Calculated properties

CdAlBiTe (R3m) was studied in r2SCAN+rVV10 and r2SCAN, where its average electronic contribution to the dielectric constant equals 11.45.